* MgRh6Si4 (P-6m2, no. 187): PBEsol lowest optical-branch frequency at the BZ center (negative for an imaginary mode) 113.8 cm-1, ρ_ph(300 K) in the ab plane 25.17 uOhm cm, phonon contribution to the c-axis resistivity at 300 K 20.74 uOhm cm, electron-phonon coupling constant λ 0.238, electron mean free path at 300 K 8.934 nm
* BaSi2 (P6/mmm), -3% biaxial strain in the (11-20) plane, other dimensions held: r2SCAN lowest optical-branch frequency at the BZ center (negative for an imaginary mode) -73.86 cm-1
* LaCuSi (P63/mmc), -4.5% uniaxial strain along [11-20]: HSE06 lowest optical-branch frequency at the BZ center (negative for an imaginary mode) 76.47 cm-1
* InGa6As5Sb2 (Imm2, no. 44), -1% equibiaxial strain in (001): r2SCAN lowest optical-branch frequency at the BZ center (negative for an imaginary mode) 33.61 cm-1